Simulation summary

HSE06 predicts that F on S's site in free-standing monolayer SnS (puckered) (remark: such sites, shapes and spins missed their lab check) has a Bader charge on F (q = -2) of -0.85 e.

r2SCAN gives fluorine in an interstitial position (Fᵢ) in zircon (ZrSiO₄) (remark: the guest may have taken a host atom's site) a Bader charge of the F atom in charge state +1 of -0.89 e.